Calculated properties

With rev-vdW-DF2, we obtain for monoclinic PtSTe (space group #12) a density of states within about 0.4 eV of the Fermi level of 0.291 states/eV per atom.
Calculations on the neutral v$_\text{Ti}$ defect in tetragonal Hf$_{3}$TiC$_{2}$N$_{2}$ (space group #123) (32-atom cell, from the pure elements) with DFT (PBEsol) yield a formation energy of 4.15 eV.
Calculations on the S$_\text{As}$ defect (site 3 of 5) in trigonal In$_{2}$Ga$_{6}$As$_{5}$Sb$_{3}$ (space group #156) (1 in 15) with HSE06 hybrid DFT yield a theoretical gap between filled and empty levels of 0.000 eV.
Calculations on the (001) surface plane of monoclinic Ca-Mg-Au-Al compound CaMgAuAl (space group #12) (22.7 Å film) with optPBE-vdW (remark: doubtful: it includes the strain energy of another functional's geometry) yield a surface energy of 0.98 J/m².
With HISS, we obtain for the (101) surface plane of tetragonal platinum gallium silicide (PtGaSi) (space group #129) (10.1 Å film) a theoretical band gap of 0.00 eV.
Calculations on tetragonal niobium gallium antimonide (Nb$_{4}$GaSb$_{2}$) (space group #140) with r2SCAN meta-GGA yield a lattice constant a of 10.48 Å, a lattice constant c of 4.981 Å, a density of 8.311 g/cm³, a mean distance to the nearest neighbour of 2.709 Å and a shortest distance between two atoms of 2.491 Å.
With HSE06 hybrid DFT, we obtain for the Cd$_\text{Al}$ defect (site 1 of 2) in monoclinic strontium aluminum oxide (SrAl$_{4}$O$_{7}$) (space group #15) (1 in 16) a lattice constant a of 13.20 Å, a lattice constant b of 9.172 Å, a lattice constant c of 5.536 Å, a mean distance from the doped site to its 4 nearest neighbours of 2.146 Å and a change in volume per atom of 2.577 %.
Calculations on the (010) surface plane of monoclinic Ga$_{2}$AlB$_{2}$P$_{5}$ (space group #8) (3.5 Å film) with HISS yield an ionization potential of 6.35 eV.
With r2SCAN meta-GGA, we obtain for tetragonal Zr-Ni-Li-Ag compound Zr$_{4}$Ni$_{4}$LiAg (space group #83) a density of 7.159 g/cm³, a mean distance to the nearest neighbour of 2.659 Å, a lattice constant a of 7.193 Å, a lattice constant c of 3.203 Å, a mean distance from Ag to its 14 nearest neighbours of 3.029 Å and a mean distance from Li to its 14 nearest neighbours of 3.073 Å.
With PET-OMat-S (machine-learned potential), we obtain for the Sb$_\text{Te}$ defect in monoclinic CuInSTe (space group #9) (1 in 8) a substitution energy of 0.84 eV.
With r2SCAN meta-GGA, we obtain for monoclinic Ta-W-Mo compound Ta$_{4}$W$_{4}$Mo$_{3}$ (space group #12) a density of states within about 0.4 eV of the Fermi level of 0.526 states/eV per atom.
Calculations on the (100) surface plane of tetragonal lithium niobium oxide (Li$_{3}$NbO$_{4}$) (space group #139) (6.1 Å film) with HISS+SOC yield an ionization potential of 7.74 eV.
With DFT (PBEsol), we obtain for Zr3TiN4 (space group I4/mmm) a volume of 11.3 Å³ per atom.
Calculations on the neutral Ga$_\text{P}$ defect (next to 2 Ga and 2 In) in triclinic In$_{6}$Ga$_{2}$P$_{3}$As$_{5}$ (space group #1) (32-atom cell, from the pure elements) with r2SCAN meta-GGA yield a formation energy of 2.07 eV.
With DFT (PBEsol), we obtain for a (11$\bar{2}$0)-cut slab of beryllium zinc sulfide (BeZnS$_{2}$) (about 7 Å thick ({110} on the underlying cubic axes), with Se for the outermost S) an electron affinity of 3.21 eV.
Calculations on a (110) film of ZrTaC (about 9 Å thick (on the ordered crystal's own axes), with Si for the outermost C) with HSE06 hybrid DFT yield a theoretical band gap of 0.00 eV.
With DFT (PBEsol), we obtain for cubic HfZr$_{3}$Mn$_{4}$Rh$_{4}$Ge$_{4}$ (space group #215) a formation energy of -0.50 eV per atom.
Calculations on F_O (site 1 of 3) in triclinic CuB₂SnO₆ (space group P1̄, No. 2) (1 in 18) with r2SCAN+rVV10 yield a net spin moment of the cell of 2 μB and a largest spin moment on one atom of 0.548 μB.
Calculations on orthorhombic TaMo₂ReSe₈ (space group Pmm2) with rev-vdW-DF2 yield a density of states within about 0.4 eV of the Fermi level of 0.448 states/eV per atom and a largest spin moment on one atom of 0.001 μB.
Calculations on a neutral Al vacancy (site 1 of 3) in SrY2Al9 (space group R-3m) (48-atom cell) with DFT (PBEsol) yield a density of states within about 0.4 eV of the Fermi level of 0.450 states/eV per atom.
With DFT (PBEsol), we obtain for trigonal Zr$_{3}$TiSeTe$_{7}$ (space group #156) (remark: doubtful: the k-mesh, or the interpolation on it, may be too coarse) a density of states within about 0.4 eV of the Fermi level of 0.450 states/eV per atom.
With HSE06 hybrid DFT, we obtain for the (110) surface of IrPtGe4 (space group I41/amd) (6.3 Å film) a theoretical band gap of 0.00 eV.
Calculations on the neutral v$_\text{Hf}$ defect in tetragonal Hf-Pt-Pd compound HfPtPd$_{2}$ (space group #123) (32-atom cell) with r2SCAN meta-GGA yield a mean outward shift of the defect site's first shell of neighbours of -0.007 Å and a largest shift of a host atom of 0.024 Å.
Calculations on a two-dimensional (2D) nanosheet of monoclinic ZrSn$_{2}$S$_{5}$Se (space group #8) (2 layers) with rVV10 yield a mean electron effective mass of 0.91 electron masses.
With WC, we obtain for the Pb$_\text{In}$ defect in orthorhombic AgInSTe (space group #24) (1 in 8) (remark: doubtful: it includes the strain energy of another functional's geometry) a substitution energy of 0.99 eV.
With r2SCAN meta-GGA, we obtain for monoclinic cobalt telluride (CoTe$_{2}$) (space group #12) a formation energy of -0.16 eV per atom. Experimentally, CoTe2 (Pnnm) has a formation enthalpy of -19.5 kcal/mol (measured at 603-723 K, corrected to 298 K with estimated heat capacity change, emf cell).
Calculations on the N$_\text{O}$ defect (next to 1 Zn) in orthorhombic strontium zinc oxide (Sr$_{2}$ZnO$_{3}$) (space group #71) (1 in 15) with BLYP+D3 yield a theoretical gap between filled and empty levels of 0.248 eV.
With GW (G₀W₀@r2SCAN), we obtain for a neutral Cs-on-K antisite in CsK2Br3 (space group P-3m1) (24-atom cell) a theoretical widest gap near the Fermi level of 6.963 eV and a theoretical gap between filled and empty levels of 6.963 eV.
With r2SCAN+D3(BJ), we obtain for a sheet of Ga6Se5S (space group Cm) (1 layer) a cleavage energy of 0.28 J/m².
With DFT-LDA, we obtain for Cd substituting for Si (12-fold site) in C49 TiSi2 (space group Cmcm) (1 in 20) (remark: doubtful: it includes the strain energy of another functional's geometry) a substitution energy of 1.54 eV.
Calculations on a neutral Cu interstitial in CaCu8As4 (space group I4/m) (26-atom cell) with HSE06 hybrid DFT yield a density of states within about 0.4 eV of the Fermi level of 0.205 states/eV per atom.
With AM05, we obtain for the neutral v$_\text{N}$ defect in tetragonal lanthanum manganese zinc nitride (La$_{2}$MnZnN) (space group #123) (30-atom cell, from the pure elements) (remark: doubtful: it includes the strain energy of another functional's geometry) a formation energy of 4.27 eV.